1. Ir in Fm-3m, free-standing 0.68 nm thick (110) film, 5 atomic layers, with 9.5 H atoms/nm² adsorbed in an ordered layer on the top face, 300 K, current along [001]: RPBE on rescaled r2SCAN geometries (remark: not checked against measurements; functionals differ widely on its moments) Sharvin conductance per unit width with EF shifted by -0.2 eV 9.02 G₀/nm, Sharvin conductance per unit width with EF shifted by -0.1 eV 10.1 G₀/nm, Sharvin conductance per unit width with EF shifted by +0.1 eV 9.47 G₀/nm, Sharvin conductance per unit width with EF shifted by +0.2 eV 9.82 G₀/nm